Calculated properties

r2SCAN gives trigonal CaY2 (P-3m1, #164) a total magnetic moment per atom of 0.00 μ_B/atom. r2SCAN+U gives monoclinic CsMn4O8 (C2/m, #12) an elastic stiffness C46 of -0.7 GPa. r2SCAN predicts that monoclinic thulium(III) oxide has an elastic stiffness C11 of 228 GPa, an elastic stiffness C12 of 141 GPa, an elastic stiffness C13 of 102 GPa, an elastic stiffness C22 of 308 GPa, an elastic stiffness C23 of 103 GPa and an elastic stiffness C33 of 344 GPa. r2SCAN predicts that orthorhombic Ba2Zn2Sn (Cmmm, #65) has a 400–700 nm absorption cross section per volume of a sphere in water in the small-particle limit of 23 μm²/μm³ and a 700–1350 nm absorption cross section per volume of a sphere in water in the small-particle limit of 8.7 μm²/μm³. r2SCAN+rVV10 predicts that Pb2Br3Cl (P3m1) has an average QTAIM charge of Pb of 1.23 e, an average QTAIM charge of Br of -0.59 e and an average QTAIM charge of Cl of -0.67 e. r2SCAN predicts that monoclinic La6Ir3Se (P2_1/m, #11) has a N(EF) of 0.61 per eV per atom. r2SCAN predicts that CoPd4Pt3 (C2/m) has a magnetic polarization J of 0.45 T and an electron spin polarisation at εF of -39 %. r2SCAN gives monoclinic BiGaGeO5 (C2/c, #15) a Ga 4p electron count per atom (filled states) of 0.7, a band center ε_4p − E_VBM of occupied Ga states of -4.06 eV, a Ge 4s electron count per atom (filled states) of 0.6, a band center ε_4s − E_VBM of occupied Ge states of -7.23 eV, a Ge 4p electron count per atom (filled states) of 1.0 and a band center ε_4p − E_VBM of occupied Ge states of -4.26 eV.